compound; case; theory; remark; result
amorphous InZnO_x (In/Zn = 1/2); O atom (bonded to 4 In at 2.18 to 2.25 Å), defect-free, melt-quenched sample 5; HSE06 on r2SCAN geometries; "such values missed their lab check; a learned potential made the glass"; ¹⁷O quadrupole coupling constant (C_Q) 1.98 MHz
amorphous Ga-Zn oxide (Ga:Zn = 1:1); O atom (bonded to 1 Ga and 2 Zn at 1.86 to 2.04 Å), defect-free, quenched sample 4; r2SCAN; "such values missed their lab check; a learned potential made the glass"; "¹⁷O quadrupole coupling constant (C_Q) 4.30 MHz; asymmetry parameter of the nuclear quadrupole interaction 0.47"
amorphous indium gallium zinc oxide with an atomic ratio of In:Ga:Zn = 1:2:1; "O atom (bonded to 1 Ga and 2 Zn; 2.89 Å from the defect) at an O vacancy (charge 0; the missing O was bonded to 1 In and 2 Ga; nearest metals Ga at 1.5 Å, Ga at 1.8 Å, In at 2.9 Å, In at 2.9 Å and Zn at 3.2 Å)"; LAK on r2SCAN geometries; "such values missed their lab check; a learned potential made the glass"; ¹⁷O quadrupole coupling constant (C_Q) 4.80 MHz
amorphous GaZnO_x (Ga/Zn = 1/2); "O atom (bonded to 2 Ga and 1 Zn; 1.81 Å from the defect) at an O vacancy (charge +2; the missing O was bonded to 1 Ga and 2 Zn; nearest metals Ga at 1.9 Å, Zn at 2.6 Å, Zn at 3.0 Å, Ga at 3.0 Å and Zn at 3.6 Å)"; LAK on r2SCAN geometries; "such values missed their lab check; a learned potential made the glass; the sign means little, as η is near 1"; ¹⁷O quadrupole coupling constant (C_Q) -4.57 MHz
amorphous InGaZnO4; "O atom (bonded to 1 In, 2 Ga and 1 Zn; 2.58 Å from the defect) at an O vacancy with one H 2.6 Å away (charge -1; as H on metal; the missing O was bonded to 1 In, 1 Ga and 1 Zn; the metals nearest to the vacant site are In at 1.5 Å, Ga at 1.6 Å, Ga at 2.6 Å, Ga at 3.5 Å and Ga at 3.6 Å)"; LAK on r2SCAN geometries; "such values missed their lab check; a learned potential made the glass; the structure isn't a minimum in HSE06; metals trap two of the electrons, and in HSE06 such forms are almost never as stable as charge +1"; ¹⁷O quadrupole coupling constant (C_Q) 2.57 MHz
amorphous InGaO_x (In/Ga = 1/5); "O atom (bonded to 3 Ga; 3.56 Å from the defect) at an O vacancy holding two H (charge +2; as one H on metal and a hydroxyl; the missing O was bonded to 3 Ga; nearest metals Ga at 1.9 Å, Ga at 1.9 Å, Ga at 3.1 Å, Ga at 3.8 Å and Ga at 3.9 Å)"; HSE06 on r2SCAN geometries; "such values missed their lab check; a learned potential made the glass"; ¹⁷O quadrupole coupling constant (C_Q) 6.46 MHz
amorphous indium gallium zinc oxide with an atomic ratio of In:Ga:Zn = 10:1:1; "O atom (bonded to 3 In and 1 Ga; 2.38 Å from the defect) at an O vacancy holding two H (charge +2; as one H on metal and a hydroxyl; the missing O was bonded to 2 In and 1 Ga; nearest metals Ga at 1.8 Å, In at 2.0 Å, In at 2.3 Å, In at 3.2 Å and In at 3.5 Å)"; LAK on r2SCAN geometries; "such values missed their lab check; a learned potential made the glass; the sign means little, as η is near 1"; ¹⁷O quadrupole coupling constant (C_Q) 2.80 MHz
amorphous In-Ga oxide (In:Ga = 1:2); "O atom (bonded to 3 Ga; 3.99 Å from the defect) at an O vacancy (charge +2; the missing O was bonded to 3 Ga; nearest metals Ga at 1.9 Å, Ga at 2.1 Å, Ga at 2.4 Å, Ga at 3.1 Å and In at 3.3 Å)"; r2SCAN; "such values missed their lab check; a learned potential made the glass"; "¹⁷O quadrupole coupling constant (C_Q) 6.12 MHz; asymmetry parameter of the nuclear quadrupole interaction 0.36"
amorphous indium gallium zinc oxide with an atomic ratio of In:Ga:Zn = 3:1:1; "O atom (bonded to 3 In and 1 Zn; 3.88 Å from the defect) at an O vacancy (charge +2; the missing O was bonded to 4 In; nearest metals In at 2.2 Å, In at 2.4 Å, In at 2.5 Å, In at 2.8 Å and Zn at 3.3 Å)"; r2SCAN; "such values missed their lab check; a learned potential made the glass; includes a lasting rearrangement of the glass"; "¹⁷O quadrupole coupling constant (C_Q) -3.16 MHz; asymmetry parameter of the nuclear quadrupole interaction 0.57"
amorphous indium gallium zinc oxide with an atomic ratio of In:Ga:Zn = 1:1:4; "O atom (bonded to 1 Ga and 3 Zn; 2.85 Å from the defect) at an O vacancy with one H 3.4 Å away (charge -1; as H on metal; the missing O was bonded to 1 Ga and 2 Zn; the metals nearest to the vacant site are Zn at 1.6 Å, Zn at 1.7 Å, Zn at 2.1 Å, Zn at 2.2 Å and Zn at 3.3 Å)"; HSE06 on r2SCAN geometries; "such values missed their lab check; a learned potential made the glass; it may ionize in a larger cell; metals trap two of the electrons, and in HSE06 such forms are almost never as stable as charge +1; includes a lasting rearrangement of the glass"; ¹⁷O quadrupole coupling constant (C_Q) 2.43 MHz
amorphous indium gallium zinc oxide with an atomic ratio of In:Ga:Zn = 3:2:1; "O atom (bonded to 2 In and 1 Ga; 2.68 Å from the defect) at interstitial H (charge -1; as H on metal; nearest metals Zn at 1.8 Å, In at 1.9 Å, Ga at 2.6 Å, Ga at 3.0 Å and In at 3.0 Å)"; HSE06 on r2SCAN geometries; "such values missed their lab check; a learned potential made the glass; usually not the lowest form at this charge"; ¹⁷O quadrupole coupling constant (C_Q) 5.02 MHz
amorphous indium gallium zinc oxide with an atomic ratio of In:Ga:Zn = 1:3:6; "O atom (neighbours Ga at 1.84 Å (which has 4 O), Zn at 1.87 Å (4 O), Ga at 1.93 Å (3 O); 2.63 Å from the defect) at an O vacancy holding one H (charge -1; as H on metal; the missing O was bonded to 2 Ga and 2 Zn; nearest metals Zn at 1.8 Å, Zn at 2.2 Å, Ga at 2.7 Å, Ga at 3.1 Å and Ga at 3.4 Å)"; LAK on r2SCAN geometries; "such values missed their lab check; a learned potential made the glass; it may ionize in a larger cell; metals trap two of the electrons, and in HSE06 such forms are almost never as stable as charge +1"; "¹⁷O quadrupole coupling constant (C_Q) 3.93 MHz; asymmetry parameter of the nuclear quadrupole interaction 0.62"